DFT results

We ran r2SCAN meta-GGA on tetragonal Sr$_2$Pd$_4$GeP$_3$ [No. 115] and found that its Bader partial charge averaged over Sr sites is 1.41 e, its Bader partial charge averaged over Pd sites is -0.36 e, its Bader partial charge averaged over Ge sites is 0.16 e and its Bader partial charge averaged over P sites is -0.51 e.